DFT results

- gaseous RuOF4: r2SCAN-D4//PBE0-D3(BJ) energy of the triplet relative to the singlet 15.5 kJ/mol